Crystal, Method, Result
"AlAs (Cd knock-on, strain +0.5%)", GGA-PBEsol, Frenkel pair energy 3.84 eV; pair relaxation volume -6.51 Å^3
"GaAs (Al knock-on, strain +0.3%)", GGA-PBEsol, Frenkel pair energy 4.00 eV
Ga recoil in Si under +1.5% strain, GGA-PBEsol, Frenkel pair energy 4.89 eV; pair relaxation volume -14.6 Å^3
"GaP (In knock-on, strain +2%)", GGA-PBEsol, Frenkel pair energy 5.73 eV; pair relaxation volume 1.31 Å^3
"GaP (Cd knock-on, strain −1%)", GGA-PBEsol, Frenkel pair energy 4.40 eV